Computed values

When trigonal RbHgIrF<sub>6</sub> (rubidium mercury iridium fluoride) [P312] is calculated with DFT (r2SCAN), the heat of formation is -1.9 eV per atom.